DFT results

PET-OMat-S (machine-learned potential) gives CuMg$_{2}$ (P4/mmm, #123) an E − E(P$\bar{3}$m1) of -78.74 meV/atom.
HSE06 hybrid DFT predicts that CoNi$_{3}$Ti$_{4}$ (P$\bar{1}$, #2) (P$\bar{1}$-ordered, unlike-pair fraction 38%) (remark: doubtful: it includes the strain energy of another functional's geometry) has a ΔE relative to the Cm ordered structure (50% unlike pairs) of -4.014 meV/atom.
DFT (PBEsol) gives CoPd$_{4}$ (I4/mmm, #139) (ferromagnetic alignment) an average volume per atom of 13.8 Å^3/atom.
HSE06+D3(BJ) gives C$_{24}$H$_{18}$NPS (P$\bar{1}$, #2) (under 2 GPa pressure) a calculated E$_{g}$ of 3.53 eV.
PET-OMAD-S+D3(BJ) (machine-learned potential) predicts that AlInNa$_{2}$Se$_{4}$ (I$\bar{4}$, #82) (remark: doubtful: it relaxed to a cell whose proportions differ from the given one's by over 8%; without LO-TO splitting) has a highest-frequency Γ mode without LO–TO splitting of 379 1/cm.
r2SCAN meta-GGA gives Cu2InAlSe4 (Fmm2) a strong optical absorption onset E$_{onset}$ at 10 μm⁻¹ of 1.841 eV, a R at 589 nm of 25.68 %, an index of refraction n for 589 nm light of 2.925, a 589 nm extinction coefficient of 0.581, an index of refraction n for 193 nm light of 2.405 and a 193 nm extinction coefficient of 1.863.
HSE06 hybrid DFT gives NiAs-type IrSn ((11$\bar{2}$0) in-plane biaxial strain of +1.5%, no out-of-plane cell relaxation) a DOS near E$_{F}$ (about ±0.2 eV) of 0.293 states/eV per atom, a Fermi velocity averaged over the Fermi surface of 10.09 10⁵ m/s, a strain energy per atom of 10.20 meV/atom and a mean in-plane stress (negative in compression) of 5.602 GPa.
DFT (PBEsol) gives Sn4Ge10SiC (P1) (-2.25% biaxial strain in the (001) plane) an average volume per atom of 23.0 Å^3/atom.